First-principles data

Crystal, Symmetry, Theory, Result
SnMn4Mg, F-43m, MACE-MPA-0 (machine-learned potential), min. optical phonon freq. at Γ (imag. as negative) 17.72 cm-1
NiCaSi2, R3m, SevenNet-0 (machine-learned potential), E_form -0.6 eV atom⁻¹